Simulation summary

Within MS-B86bl, a magnesium atom occupying a silver lattice site in BiCu4Ag (F-43m) (substituted fraction x = 1/4) (remark: doubtful) is found to have a near-Fermi-level density of states (DOS, window half-width ≈ 0.4 eV) of 0.256 states/eV per atom. The (100) surface of CaYAgS3 (P21/m) (7.3 Å film) was studied in MACE-MPA-0 (machine-learned potential), where its surface energy σ equals 0.82 J/m2.